According to ωB97M-V//r²SCAN+rVV10, the reaction O-H* + Hf(NMe2)4 → O-Hf(NMe2)3* + HNMe2 (Hf(NMe2)4 = tetrakis(dimethylamido)hafnium) at a full inhibitor layer of acetic acid (bound by AcOH + OH* → C2H3O2* + H2O; 3.4 per nm²) on amorphous SiO2 with 4.1 OH per nm² (1.45 nm² cell) (remark: not checked against measurements; one patch of a glass that a learned potential made; the slab has a lower form) has a ΔE_rxn (separated reactants → adsorbed products) of -1.55 eV and a net reaction energy with reactants and products at infinite separation of -1.23 eV.

At the PBE0-D3(BJ) level, gaseous [InMe2(NEt2)]2 shows an In-C bond length (central atom to ligand) of 2.163 Å, an In-N bond length (central atom to ligand) of 2.245 Å, an intrinsic atomic orbital partial charge on the central indium of 0.92 e, a q_Bader(In), central atom of 1.38 e and a central atom–central atom distance of 3.280 Å.

At the CCSD(T)//ωB97X-D3(BJ) level, the gas-phase dissociative electron attachment e⁻ + SnH2Me → SnH2⁻ + CH3 (remark: not checked against measurements) shows a thermochemical threshold at 0 K of 0.52 eV.

According to PBEsol on HSE06 geometries, Ge incorporated on the N sublattice in AlN (charge 0, spin 1/2, about C1 symmetry, nucleus: N with 4 Al at 1.87 to 1.89 Å, 3.13 Å from the atom with the most spin, mean of 2 alike) has an a_iso(¹⁴N) of 4.70 MHz, a dipolar hyperfine coupling T of ¹⁴N (A∥ = A_iso + 2T) of 1.65 MHz, a ¹⁴N quadrupole coupling constant e²qQ/h of -0.51 MHz and a ∫(ρ↑ − ρ↓) dV over the atom's Voronoi cell of 0.033 electrons.

According to r²SCAN+rVV10, the reaction MoCl5 → MoCl4* + Cl* at a full inhibitor layer of hexafluoroacetylacetone (enol) (bound by Hhfac → C5HO2F6* + ½ H2; 2.6 per nm²), less one molecule per cell, on clean Mo(110) surface (lateral cell area: 1.54 nm²) (remark: not checked against measurements; other bonds change too) has a ΔE_rxn (separated reactants → adsorbed products) of -5.68 eV.

At the B3LYP-D4/C-PCM level, the second transition state in the aqueous cleavage of the B-N bond of B(OH)2-NHBH2 (a cluster model of boron nitride) by water (3 further explicit waters, in pure water, associative path; at this point: B-N breaks and 4 H transfers) shows a r(B–N_leaving) of 1.615 Å and a magnitude of the imaginary frequency ν‡ of 871 cm⁻¹.

According to r2SCAN, ZrO2:Si,Ce (6.25 and 6.25 cat%, respectively) in the monoclinic P21/c phase (0 GPa, Zr28Si2Ce2O64 quasirandom supercell, single configuration) (remark: not checked against measurements; the monoclinic phase is strongly distorted) has a shortest lattice parameter of the pseudocubic cell of 5.163 Å, a middle pseudocubic lattice parameter of 5.166 Å and a largest pseudocubic lattice parameter of 5.408 Å.

At the RPBE level, supported Pd_6 cluster on bare β-phase Mo2N(001) (lowest-energy structure found, unreacted with the surface) (remark: the same calculation in r2SCAN+rVV10 missed its lab check) shows a binding energy per atom relative to isolated adatoms (positive = bound) of -0.17 eV, an E_detach (one atom to an isolated adatom) of -0.83 eV, a cluster binding energy per atom with respect to atoms in vacuum (> 0 if bound) of 3.16 eV and a ΔE of fission into supported clusters of size 3 and 3 of 0.49 eV.